formula & space group & theory & self-consistent anisotropy constant K in PBE [MJ/m³] & self-consistent anisotropy energy per magnetic atom in PBE [meV] \\
\hline
Ca2FeClF6 & P4/mmm & PBE with spin-orbit coupling, self-consistent & -1.17 & -1.430 \\
KRuO3 & R-3 & PBE with spin-orbit coupling, self-consistent & 6.42 & 2.872 \\